First-principles data

With Boltzmann transport at a constant relaxation time (r²SCAN's bands fitted to HSE06's, without spin-orbit coupling), we obtain for BiRhTe (P213) (temperature: 600, bands: hse06) a thermopower of the undoped material at 600 K of 233 μV/K.